Calculated properties

dangling bond on an N atom bonded to two Al and one Ga, near Si$_3$N$_4$/polar-Al$_{0.25}$Ga$_{0.75}$N interfaces, 0.8 Å into the Al0.25Ga0.75N from interface 2, the N face, (000-1), of Al0.25Ga0.75N against Si3N4, total charge 0, reaction: N-H + H′2 → N-H′ + HH′ by RPBE (remark: one path at one site in one model; an end point may not be fully relaxed; more than one step, with one saddle converged; not checked against measurements) → TS energy vs. isolated neutral passivated site + H$_2$(g) 1.45 eV